DFT results

CGe3Si5Sn (No. 8) was studied in PET-OMAD-S (machine-learned potential), where its volume equals 19.6 Å³ per atom.